Simulation summary

- NaBGeO₄(1 0 0) slab (space group I-4), slab thickness = 4.8 Å: DFT (r2SCAN) CBM depth below vacuum 1.06 eV
- Al (space group I4/mmm): DFT-PBEsol a 2.829 Å, lattice parameter c 4.041 Å